monoclinic hafnium oxide, substitutional Zr impurity at the Hf site (Zr_Hf), total magnetic moment 0 μB for q = 0 and 1 μB for q = -1; r2SCAN (remark: one charge would lose its carrier to a band; such values missed their lab check); E(q = 0, R_eq of q = -1) − E(q = 0, R_eq of q = 0) 0.59 eV; electron–phonon coupling strength (Huang–Rhys factor) in charge state 0, from the geometry of charge state -1 11; accepting-mode phonon energy ħΩ for charge state 0, along the 0/-1 configuration coordinate 40 meV; accepting-mode phonon energy ħΩ for charge state -1, along the 0/-1 configuration coordinate 24 meV
amorphous SiO₂ film surface with an areal OH density of 4.1/nm², reaction O-H* + MoCl5 → O-MoCl4* + HCl at a full inhibitor layer of butyltrihydroxysilane (bound by Si(nBu)(OH)3 + H* → SiC4H11O2* + H2O; 2.8 per nm²), less one molecule per cell,, 1.45 nm² periodic slab, gas held at 10 Pa; transition-state theory on optB88-vdW//r2SCAN+rVV10 (remark: not checked against measurements; one patch of a glass that a learned potential made; the slab has a lower form; with estimated vibrations); log10 of the first-order rate constant for reaction of the adsorbed species, in s⁻¹, at 400 °C 3.3
amorphous Si₃N₄, surface groups: 4.3 NH₂/nm² + 4.3 NH/nm², reaction N-H* + SiMe2Cl2 → N-SiMe2Cl* + HCl (SiMe2Cl2 = dichlorodimethylsilane), 1.16 nm² periodic slab, gas held at 10 Pa; transition-state theory on optB88-vdW//r2SCAN+rVV10 (remark: r2SCAN+rVV10 missed its lab check on sticking probabilities; its edge-sharing tetrahedra may be unusually reactive; one patch of a glass that a learned potential made; other bonds change too; the adsorbed by-product has given its proton to another atom; the slab has a lower form); log10 of the site-normalized net reaction rate in s⁻¹ at 150 °C, with competing channels neglected -0.7; log10 of the site-normalized net reaction rate in s⁻¹ at 250 °C, with competing channels neglected -0.8; log10 of the site-normalized net reaction rate in s⁻¹ at 350 °C, with competing channels neglected -0.8; log10 of the site-normalized net reaction rate in s⁻¹ at 450 °C, with competing channels neglected -0.8
an isolated pair of neutral Kr and Ru atoms, lowest electronic state found, relative to the separate atoms; scalar-relativistic LDA (remark: not checked against measurements); interaction energy ΔE_int at 0.3 Å 9703.9 eV; interaction energy ΔE_int at 0.4 Å 4590.7 eV; interaction energy ΔE_int at 0.45 Å 3285.0 eV; interaction energy ΔE_int at 0.5 Å 2338.7 eV; interaction energy ΔE_int at 0.6 Å 1277.8 eV; interaction energy ΔE_int at 0.7 Å 760.5 eV
ordered Hf₀.₅Zr₀.₅O₂ (Pc), substitutional Mg impurity at the Hf site (Mg_Hf), ordered alloy, lowest-energy configuration for each charge state; r2SCAN (remark: not checked against measurements); (-1/-2) level relative to the valence band maximum 0.41 eV; pressure coefficient of the (-1/-2) transition level relative to the valence band maximum 8 meV/GPa; pressure coefficient of E_C − ε(-1/-2) 5 meV/GPa
lone bismuth atom on a free-standing one-layer 1H-WS₂ membrane with one vacant S column (two S atoms missing); HSE06+rVV10 on r2SCAN+rVV10 geometries (remark: the same calculation in r2SCAN+rVV10 missed its lab check); saddle-point energy for passing through, measured from the free-atom limit 2.17 eV; relative energy of the pass-through transition state (zero: adatom on pristine sheet) 2.48 eV
a-In–Ga–Zn–O with cation ratio In:Ga:Zn = 1:3:6, Zn atom (bonded to 4 O; to 5 O without the defect; 2.53 Å from the defect) at an O vacancy (charge 0; the missing O was bonded to 2 Ga and 2 Zn; nearest metals Ga at 1.4 Å, Ga at 1.6 Å, Zn at 2.1 Å, Zn at 2.5 Å and Zn at 3.3 Å); LAK on r2SCAN geometries (remark: such values missed their lab check; a learned potential made the glass); C_Q(⁶⁷Zn) 39.6 MHz
Mo((CH3)3CN)N adsorbed on Mo/N-terminated β-Mo2N(001); rev-vdW-DF2 (remark: the program warned about an electronic state); adsorbate net charge from Bader charge analysis -1.02 e; Δφ on adsorption at 1.08 nm² per adsorbate -0.21 eV; wavenumber of the stiffest harmonic adsorbate mode 3020 cm^-1
an O vacancy with 2 Y in place of 2 Hf beside it near the interface of amorphous HfO2 on amorphous InGaZnO4, 0.0 Å into the amorphous HfO2 from interface 1; HSE06 (remark: one site in one model); net spin magnetic moment in charge state -1 1 μB; Hirshfeld spin moment of the In atom carrying the most spin, charge state -1 0.41 μB
amorphous indium-zinc oxide (1:3 In:Zn), O atom (bonded to 1 In and 3 Zn at 1.93 to 2.26 Å), quenched sample no. 1, free of defects; HSE06 on r2SCAN geometries (remark: such values missed their lab check; a learned potential made the glass); C_Q(¹⁷O) 3.28 MHz
isolated neutral In–I atom pair, lowest-lying state found, rV(r)/(Z_1Z_2) in atomic units; scalar-relativistic r2SCAN (remark: not checked against measurements); screening function at an interatomic distance of 0.35 Å 0.0888; screening function at an interatomic distance of 0.4 Å 0.0709; screening function at an interatomic distance of 0.45 Å 0.0579; screening function at an interatomic distance of 0.5 Å 0.0477; screening function at an interatomic distance of 0.6 Å 0.0324; screening function at an interatomic distance of 0.7 Å 0.0222
the gas-phase addition CrO2Cl2 + H2 → Cr(OH)2Cl2; r2SCAN-D4//ωB97X-D3(BJ) (remark: not checked against measurements); enthalpy of activation at 298 K (singlet pathway, from separated reactants) 113.4 kJ mol⁻¹
bare anatase TiO2(101), etch step *Ti + *OH + HBr(g) → *Ti-Br + H2O(g) (HBr turning OH into H2O; once the site has reacted with 1 HBr), 1.16 nm² cell; RPBE//r2SCAN+rVV10 (remark: not checked against measurements; the barrier may be largely the molecule's release from another site); energy barrier from the adsorbed reactants to the transition state 0.51 eV; barrier height relative to the separated reactants 0.40 eV; energy barrier for the back reaction from the adsorbed product complex 0.49 eV; overall reaction barrier, taken as the greatest climb from any state to a later one on the energy profile including desorption 0.51 eV
silicon carbodiimide nitride (Aea2), substitutional O impurity at the N site (O_N), Wyckoff 8b site, 1-fold coordinated by C, mean neighbour distance 1.21 Å; r2SCAN; N_unpaired (q = +1) 0.0; N_unpaired (q = 0) 1; N_unpaired (q = -1) 0.0; m_loc(O), q = 0, PAW-sphere projection 0.10 μB
tellurium grain-boundary diffusion along the CSL Σ5 (310)[001] symmetric tilt boundary in face-centred cubic silver; PBEsol (remark: the same calculation in r2SCAN missed its lab check); Te_Ag–V_Ag pair migration barrier along [001] 0.84 eV; Te_Ag–V_Ag pair migration barrier along [13̄0] 0.97 eV; energy barrier for Te interstitial or interstitialcy migration along [001] 0.66 eV; energy barrier for Te interstitial or interstitialcy migration along [13̄0] 0.84 eV
Cu₂O(100) with 5.6 bridging OH/nm² (model of native copper oxide), reaction O-H* + HfCl4 → O-HfCl3* + HCl at a full inhibitor layer of bis(dimethylamino)dimethylsilane (bound by SiMe2(NMe2)2 + H* → SiC4H12N* + C2H7N; 1.4 per nm²), slab cell with a surface area of 1.43 nm²; rev-vdW-DF2//r2SCAN+rVV10 (remark: not checked against measurements); TS energy relative to separated reactants -0.16 eV; E_a from the adsorbed state 1.05 eV; ΔE_TS, inhibited minus uninhibited surface, each at its best site 0.36 eV; reaction energy from the separated reactants to the adsorbed products -0.39 eV; E(separated products) − E(separated reactants) -0.28 eV
the gas-phase dissociative electron attachment e⁻ + SiMe(NC4H8) → SiMe + NC4H8⁻, ligand: pyrrolidino; B2GP-PLYP-D3(BJ)//ωB97X-D3(BJ) (remark: not checked against measurements); thermodynamic threshold (T = 0 K) 3.47 eV
electron-impact ion-pair formation from gas-phase SbFBr giving SbF⁺ and Br⁻; ωB97M-V//ωB97X-D3(BJ) (remark: not checked against measurements); thermodynamic threshold (T = 0 K) 8.06 eV
Ti(NH)F₂* → TiF₂* + NH* on N/Ti-terminated TiN(100); RPBE//rev-vdW-DF2 (remark: this method puts whole depositions too far uphill); reaction energy with each species adsorbed separately 1.76 eV
a-In–Ga–Zn–O with cation ratio In:Ga:Zn = 5:1:3, In atom (bonded to 5 O; 2.73 Å from the defect) at interstitial H (charge +1; as a hydroxyl; nearest metals In at 2.6 Å, Zn at 2.6 Å, In at 2.6 Å, In at 2.6 Å and In at 2.7 Å); r2SCAN (remark: such values missed their lab check, which had only other elements; a learned potential made the glass); C_Q(¹¹⁵In) 202 MHz; EFG tensor asymmetry 0.82
charge-compensated Y-doped tetragonal Hf₀.₅Zr₀.₅O₂ (P42/nmc) with Y on 6.25% of cation sites and vacancies on 1.56% of O sites, -3% biaxial strain relative to the polar phase's (111) plane, lowest-energy orientation for this phase, one Hf₁₅Zr₁₅Y₂O₆₃ SQS cell; r2SCAN+rVV10 (remark: the tetragonal cell is distorted, and is tetragonal only on average); cell volume normalised by the number of cation sites 34.42 Å³; mean in-plane stress (tensile positive) -1.8 GPa
gaseous B(SH)2⁺, singlet, cation of: bis(sulfanyl)boron; ωB97X-D3(BJ); distance between the central B atom and a coordinating S atom 1.697 angstrom; θ(S–B–S) 177 degrees
SiCl₃N(CH₃)₂(ads) on NbSi₂(101̄2) with Si termination; rev-vdW-DF2; change in zero-point energy upon adsorption 0.02 eV; adsorbate net charge from Bader charge analysis 0.01 e; Δφ on adsorption at 1.53 nm² per adsorbate -0.38 eV; wavenumber of the stiffest harmonic adsorbate mode 3033 cm^-1
isolated neutral Ne–Pt atom pair, lowest-energy state found, separate α and β spatial orbitals; scalar-relativistic ωB97M-V (remark: unlike r2SCAN's); net number of unpaired electrons at 2 Å 0.00
gas-phase ion-pair formation e⁻ + ScCl2(NHMe) → ScCl(NHMe)⁺ + Cl⁻ + e⁻; r2SCAN-D4//ωB97X-D3(BJ) (remark: not checked against measurements); thermodynamic threshold (T = 0 K) 7.91 eV
disordered RuO₂ on Ru(0001) with an OH density of 3.8 nm⁻² (ruthenium native-oxide model), reaction BuSH → SBu* + H* (by S-H scission; BuSH = butanethiol), 1.57 nm² periodic slab, gas held at 10 Pa; transition-state theory on r2SCAN+rVV10 (remark: this method missed its lab check on sticking probabilities; one patch of a glass that a learned potential made); log10 A (s⁻¹), reaction from the adsorbed state, 250 °C 13.1; log10 of the first-order rate constant for reaction of the adsorbed species, in s⁻¹, at 250 °C 10.9
gas-phase reaction SiMe3(NEt2) + H2O → SiMe3(OH) + HNEt2; ωB97M-V//PBE0-D3(BJ) (remark: not checked against measurements; the barrier from the reactants' complex may be much higher); H_TS − ΣH(separated reactants) at 298 K, one step 82.9 kJ mol⁻¹; ΔG^‡ at 298 K, 1 bar for one step, referenced to isolated reactants 133 kJ mol⁻¹; ΔG^‡ at 500 K, 1 bar for one step, referenced to isolated reactants 166 kJ mol⁻¹; ΔG^‡ at 700 K, 1 bar for one step, referenced to isolated reactants 199 kJ mol⁻¹
cyclo[C(CH)CCCCHCH] adsorbed on Ru(10-15); rev-vdW-DF2; shortest C–Ru bond length between adsorbate and surface 2.05 angstrom; longest C-C bond length in the adsorbate 1.47 angstrom
rutile-phase TiO₂ with 1 substitutional Zr on the Ti sublattice per 8-formula-unit supercell, stress-free, space group C2/m, the ideal rutile cell's axes a ≤ b, single domain at 0 K and fixed strain; LDA (remark: the same calculation in r2SCAN+rVV10 missed its lab check; undoped rutile TiO2 comes out much too soft); average static dielectric constant 176; a-axis static dielectric constant 154; static dielectric constant along b 154; static ε_r along c 220
dissociative electron capture by gaseous SOF₃ to give SOF₂⁻ and atomic fluorine; CCSD(T)//ωB97X-D3(BJ) (remark: not checked against measurements); thermodynamic threshold (T = 0 K) -0.21 eV
InGaZnO₄ (amorphous, low density, 5.24 g/cm³), O atom (neighbours Ga at 1.79 Å (which has 4 O), Zn at 2.08 Å (4 O), In at 2.21 Å (6 O), In at 2.28 Å (5 O); 2.61 Å from the defect) at interstitial H (charge -1; as H on metal; nearest metals In at 1.8 Å, Zn at 2.0 Å, Zn at 2.4 Å, Zn at 2.5 Å and In at 3.2 Å); LAK on r2SCAN geometries (remark: such values missed their lab check; a learned potential made the glass; usually not the lowest form at this charge); C_Q(¹⁷O) -3.73 MHz; EFG tensor asymmetry 0.30
the gas-phase dissociation InH2(NMe2) → InH2 + NMe2; r2SCAN-D4//ωB97X-D3(BJ) (remark: not checked against measurements); bond dissociation energy at 0 K 2.46 eV